Computed values

[PBEsol] rhombohedral ordered AlP0.5As0.5 (R3m): lowest optical phonon at the zone centre (negative if imaginary) = 85.25 cm⁻¹, mean electronic relative permittivity = 8.899, long-wavelength refractive index (mean over directions) = 2.983, birefringence (extraordinary less ordinary index) = 0.000
[HSE06] spinel In2MnO4, +1.5% biaxial strain in the (001) plane: theoretical band gap = 2.03 eV
[PET-OMat-S (machine-learned potential)] ZrMn6Al3As3 (P-6m2), +4.5% biaxial strain in the (0001) plane, other dimensions held: energy relative to the unstrained cell = 55.01 meV/atom, mean in-plane stress, positive in tension = 11.85 GPa
[PBE] monoclinic ordered Ge0.5Si0.5O2 (P21), +0.75% biaxial strain in the (001) plane: mean electron mass = 0.59 electron masses
[r2SCAN] MnCo7 (Cmm2): density of states within about 0.2 eV of the Fermi level = 0.889 states/eV per atom, spin polarisation near the Fermi level = -69.91 %, largest spin moment on one atom = 3.379 μB
[vdW-DF-C09] orthorhombic CoMn7 (Pmmm) (remark: doubtful: it includes the strain energy of another functional's geometry): energy of formation = 0.03 eV per atom
[HSE06@PBE] GaIn2Sb3Te9, two-dimensional structure (remark: doubtful: the step to a band edge, which was taken from another method's bands, may not hold here): theoretical smallest direct gap = 0.659 eV
[PBEsol] Bi4Sb2Te9, two-dimensional structure, +0.5% biaxial strain in its plane: electron affinity = 4.47 eV